Computed values

intermediate of the gas-phase ligand exchange Mo(CH2CHCH2)Cp(CO)2 + GeH4 → MoHCp(CO)2 + GeH3CH2CHCH2, singlet, whose only reacting bonds are the old Mo-C and the new Mo-H | ωB97X-D3(BJ) | Ge–C distance (bond formed in the reaction) 3.03 Å | Mayer bond order of the Ge–C bond formed in the reaction 0.02